Calculated properties

crystal & system & method & remark & lower limit of lg(r_TiN(100)/r_SiO$_2$) at 150 °C & lower limit of lg(r_TiN(100)/r_SiO$_2$) at 250 °C & lower limit of lg(r_TiN(100)/r_SiO$_2$) at 350 °C & upper estimate of the log10 relative uptake rate, TiN (100) versus SiO$_2$, at 150 °C & upper estimate of the log10 relative uptake rate, TiN (100) versus SiO$_2$, at 250 °C & upper estimate of the log10 relative uptake rate, TiN (100) versus SiO$_2$, at 350 °C \\
\hline
pristine TiN(100) against an amorphous SiO$_2$ surface carrying 4.1 OH groups per nm² & initial uptake of RuO4 after the inhibitor thiophene (100 Pa; a full layer wherever it stays), precursor at 10 Pa & transition-state theory on optB88-vdW//r²SCAN+rVV10 (no better than guessing on published processes) & r2SCAN+rVV10 missed its lab check on sticking probabilities; first steps on ideal surfaces, not a film's selectivity; one patch of a glass that a learned potential made; the limits are for a further step that takes 1 s or no time; the slab has a lower form; this approach missed its lab check on selectivity & 10.1 & 9.0 & 8.2 & 22.2 & 21.1 & 20.3 \\